{"compound": "Ga1 La1 Se2", "space_group": "R-3m", "system": "temperature: 600, bands: hse06, carriers: holes, doping: 19", "method": "phonons at Γ and the response to a field (r²SCAN)", "ε_static as supplied to AMSET": 34.7, "effective POP energy [meV]": 18}